Computed values

| formula | space group | method | energy of mixing from SrSb2 and CaSb2 in the P21/m structure [meV/atom] |
|---|---|---|---|
| triclinic SrCaSb4 | P-1 | HSE06 | 7.842 |